α-cristobalite SiO2(101) with 4.9 OCH3 per nm², C atom (in C2H6In; bonded to 3 H and In; one of 2 alike) of reacted InMe3 (split into C2H6In (on O) and C2H6 (with CH3 from the slab, with no bond to the surface)), coverage 0.61 per nm² by PBEsol ΔSCF on r2SCAN+rVV10 geometries (remark: its lab check passed, but had no case like this; other products may be lower) => core-level C 1s binding energy (from the vacuum level of the adsorbate-free surface, calibrated to one measured line) 288.34 eV
H-terminated Si(110) (one H per top-layer Si atom), C atom (in CH3O2; bonded to 2 H and 2 O) of reacted HCOOH (turned into CH3O2 (with H from the slab, on Si)), θ = 0.80 nm⁻² by PBEsol ΔSCF on r2SCAN+rVV10 geometries (remark: other products may be lower) => core-level C 1s binding energy (from the vacuum level of the adsorbate-free surface, calibrated to one measured line) 292.50 eV
AlN(0001) slab with three F adatoms per four first-layer Al atoms, C atom (bonded to 2 O and C) of intact adsorbed acetic acid, θ = 1.00 nm⁻² by HSE06 ΔSCF on r2SCAN+rVV10 geometries (remark: its lab check passed, but had no case like this; the slab has an unscreened polarization field; the slab's own field lowers the top's lines by roughly 0.55 eV against the substrate's; a bond of the surface opens; less sure, as electrons probably drifted into a level that the hole pulls down) => core-level C 1s binding energy (from the vacuum level of the adsorbate-free surface, calibrated to one measured line) 297.09 eV
bare (001) surface of C54-TiSi<sub>2</sub>, C atom (in C2H6Al; bonded to 3 H and Al, and to Ti of the surface) of reacted AlHMe2 (split into C2H6Al (on Si and Ti) and H (on Si and Ti)), θ = 0.64 nm⁻² by r2SCAN ΔSCF on r2SCAN+rVV10 geometries (remark: its lab check passed, but had no case like this; the thin slab distorts; the surface is metastable, as it has a lower form; other products may be lower) => core-level C 1s binding energy (from the Fermi level, calibrated to one measured line) 284.31 eV
Mo(110) with half a monolayer of O adsorbed at three-fold hollows in a (2×1) pattern, C atom (in CH3; bonded to 3 H, and to 2 Mo of the surface) of reacted Hf(MeCp)2Me(OMe) (split into C13H17HfO (on Mo and O) and CH3 (on Mo)), θ = 0.55 nm⁻² by r2SCAN ΔSCF on r2SCAN+rVV10 geometries (remark: its lab check passed, but had no case like this; other products may be lower) => core-level C 1s binding energy (from the Fermi level, calibrated to one measured line) 283.48 eV
clean monoclinic ZrO<sub>2</sub>(-111) surface, C atom (in C4H12HfN2; bonded to 3 H and N; one of 4 alike) of the adsorbed product of the step Hf(NMe2)3* → Hf(NMe2)2* + NMe2* (earlier: Hf(NMe2)4 dissociates at its bond to NMe2), θ = 0.75 nm⁻² by r2SCAN ΔSCF on r2SCAN+rVV10 geometries (remark: its lab check passed, but had no case like this; the product may have lower forms) => core-level C 1s binding energy (from the vacuum level of the adsorbate-free surface, calibrated to one measured line) 290.87 eV
Ge(100)-(2×1) with two H atoms per dimer, one at each end, C atom (in C6H14N; bonded to H, N and 2 C; one of 2 alike) of the adsorbed product of the step Ge-H* + SiH3(NiPr2) → Ge-NiPr2* + SiH4, θ = 0.78 nm⁻² by r2SCAN ΔSCF on r2SCAN+rVV10 geometries (remark: the product may have lower forms) => core-level C 1s binding energy (from the vacuum level of the adsorbate-free surface, calibrated to one measured line) 290.16 eV
clean (010) surface of β-Ga<sub>2</sub>O<sub>3</sub>, C atom (bonded to 2 O and C, and to O of the surface) of intact adsorbed acetic acid, θ = 0.73 nm⁻² by HSE06 ΔSCF on r2SCAN+rVV10 geometries (remark: its lab check passed, but had no case like this; the surface is metastable, as it has a lower form; at best metastable, as a reacted form is lower; a bond of the surface opens) => core-level C 1s binding energy (from the vacuum level of the adsorbate-free surface, calibrated to one measured line) 294.88 eV
clean (100) facet of the cubic polymorph of TaN (distorted structure), C atom (bonded to 3 H and C; one of 4 alike) of intact adsorbed Si(OEt)4, θ = 0.65 nm⁻² by RPBE ΔSCF on r2SCAN+rVV10 geometries (remark: its lab check passed, but had no case like this; the thin slab distorts; the surface is metastable, as it has a lower form; the slab is probably too thin, so it may be 0.4 eV off; the hole is probably overscreened in this small cell) => core-level C 1s binding energy (from the Fermi level, calibrated to one measured line) 285.94 eV
NH/TiN(111) (1 ML, bulk-continuation N sites), C atom (in C4H13N2Si; bonded to 3 H and N; one of 4 alike) of the adsorbed product of the step N-H* + SiH(NMe2)3 → N-SiH(NMe2)2* + HNMe2, θ = 1.08 nm⁻² by r2SCAN ΔSCF on r2SCAN+rVV10 geometries (remark: its lab check passed, but had no case like this; an idealized termination; the product may have lower forms; the hole is probably overscreened in this small cell) => core-level C 1s binding energy (from the Fermi level, calibrated to one measured line) 287.01 eV
Ru(0001)-(2×2) with 0.25 ML of O in hcp sites, C atom (bonded to O and Co, and to 3 Ru of the surface; one of 3 alike) of intact adsorbed Co(CO)3(NO), θ = 0.99 nm⁻² by RPBE ΔSCF on r2SCAN+rVV10 geometries (remark: its lab check passed, but had no case like this) => core-level C 1s binding energy (from the Fermi level, calibrated to one measured line) 285.40 eV
bare Pt(111), C atom (in CH3; bonded to 3 H, and to Pt of the surface; one of 2 alike) of reacted InMe3 (split into CH3In (on Pt) and 2 × CH3 (on Pt)), coverage 0.94 per nm² by RPBE ΔSCF on r2SCAN+rVV10 geometries (remark: its lab check passed, but had no case like this; other products may be lower) => core-level C 1s binding energy (from the Fermi level, calibrated to one measured line) 283.10 eV
hydroxylated (-111) surface of monoclinic HfO<sub>2</sub> (2.3 terminal OH/nm², 2.3 bridging OH/nm², 2.3 H<sub>2</sub>O/nm²), C atom (bonded to H and 2 O) of intact adsorbed HCOOH, θ = 0.76 nm⁻² by r2SCAN ΔSCF on r2SCAN+rVV10 geometries (remark: its lab check passed, but had no case like this; at best metastable, as a reacted form is lower; less sure, as electrons probably drifted into a level that the hole pulls down) => core-level C 1s binding energy (from the vacuum level of the adsorbate-free surface, calibrated to one measured line) 294.00 eV
clean W(110) surface, C atom (in C5H13O2Si; bonded to 3 H and O; one of 2 alike) of reacted Si(nPr)(OMe)3 (split into C5H13O2Si (on W) and CH3O (on W)), θ = 0.67 nm⁻² by PBEsol ΔSCF on r2SCAN+rVV10 geometries (remark: its lab check passed, but had no case like this; other products may be lower) => core-level C 1s binding energy (from the Fermi level, calibrated to one measured line) 286.25 eV
β-Si<sub>3</sub>N<sub>4</sub> (0001) facet functionalized with NH<sub>2</sub> at 6.0/nm² and NH at 6.0/nm², C atom (in a molecule with no bond to the surface; bonded to 2 H and 2 C) of intact adsorbed Si(nPr)(OMe)3, θ = 0.67 nm⁻² by HSE06 ΔSCF on r2SCAN+rVV10 geometries (remark: its lab check passed, but had no case like this) => core-level C 1s binding energy (from the vacuum level of the adsorbate-free surface, calibrated to one measured line) 289.79 eV
hydroxylated α-Al2O3(0001), with 15.3 bridging OH per nm², C atom (in C4H13AlNO; bonded to 3 H and N; one of 2 alike) of the adsorbed product of the step O-AlH2(NEtMe2)* + H2O → O-AlH(OH)(NEtMe2)* + H2 (earlier: AlH3(NEtMe2) binds at O-H and loses H as H2), coverage 0.73 per nm² by HSE06 ΔSCF on r2SCAN+rVV10 geometries (remark: its lab check passed, but had no case like this; the product may have lower forms) => core-level C 1s binding energy (from the vacuum level of the adsorbate-free surface, calibrated to one measured line) 289.82 eV
hydroxylated wurtzite-phase ZnO(10-10) carrying 3.0 terminal and 3.0 bridging OH with 3.0 co-adsorbed H<sub>2</sub>O per nm², C atom (in C4H10AlO; bonded to H, O and 2 C) of the adsorbed product of the step O-H* + AlMe2(OiPr) → O-AlMe(OiPr)* + CH4, θ = 0.75 nm⁻² by HSE06 ΔSCF on r2SCAN+rVV10 geometries (remark: its lab check passed, but had no case like this; the product may have lower forms) => core-level C 1s binding energy (from the vacuum level of the adsorbate-free surface, calibrated to one measured line) 291.06 eV
clean hexagonal 4H-SiC(11-20), surface C atom (bonded to 3 Si, and to Si of the adsorbate; 0.1 Å above the adsorbate-free surface's top heavy atom) beside reacted SiMe3Cl (split into C2H6ClSi (on C and Si) and CH3 (on Si)), θ = 0.93 nm⁻² by HSE06 ΔSCF on r2SCAN+rVV10 geometries (remark: its lab check passed, but had no case like this; other products may be lower) => core-level C 1s binding energy (from the vacuum level of the adsorbate-free surface, calibrated to one measured line) 288.76 eV, core-level C 1s binding-energy shift (relative to the substrate's own line) 0.87 eV
clean Pd(111) surface, C atom (bonded to H and 2 C, and to Pd of the surface; one of 3 alike) of intact adsorbed pyridine, θ = 0.95 nm⁻² by RPBE ΔSCF on r2SCAN+rVV10 geometries (remark: its lab check passed, but had no case like this) => core-level C 1s binding energy (from the Fermi level, calibrated to one measured line) 284.23 eV
uncovered (100) face of Si<sub>0.5</sub>Ge<sub>0.5</sub>, reconstructed into asymmetric dimers with primitive (2×2) periodicity, C atom (bonded to 3 H and C; one of 2 alike) of intact adsorbed acetylacetone (enol), θ = 0.82 nm⁻² by PBEsol ΔSCF on r2SCAN+rVV10 geometries (remark: one random arrangement of the alloy) => core-level C 1s binding energy (from the vacuum level of the adsorbate-free surface, calibrated to one measured line) 289.58 eV
bare Cu(111), C atom (bonded to 2 H and 2 C; one of 2 alike) of intact adsorbed BuPO3H2, coverage 0.67 per nm² by r2SCAN ΔSCF on r2SCAN+rVV10 geometries (remark: its lab check passed, but had no case like this) => core-level C 1s binding energy (from the Fermi level, calibrated to one measured line) 284.69 eV
Ir(111)-(2×2)-O (θ = 1/4, fcc sites), C atom (bonded to 3 H and C; one of 2 alike) of intact adsorbed SiH3(NEt2), θ = 0.98 nm⁻² by r2SCAN ΔSCF on r2SCAN+rVV10 geometries (remark: its lab check passed, but had no case like this; at best metastable, as a reacted form is lower) => core-level C 1s binding energy (from the Fermi level, calibrated to one measured line) 284.12 eV